Simulation summary

| crystal | space group | method | remark | Sharvin conductance per unit area through the (001) plane [×10¹⁵ S/m²] | Sharvin conductance per unit area through the (100) plane [×10¹⁵ S/m²] | Sharvin conductance per unit area through the (110) plane [×10¹⁵ S/m²] | Sharvin conductance per unit area through the (101) plane [×10¹⁵ S/m²] | Sharvin conductance per unit area through the (111) plane [×10¹⁵ S/m²] | ballistic conductance per area, mean over all planes [×10¹⁵ S/m²] |
|---|---|---|---|---|---|---|---|---|---|
| CaNi2Si2 | I4/mmm, no. 139 | LAK | not checked against measurements | 0.634 | 0.831 | 0.795 | 0.828 | 0.806 | 0.790 |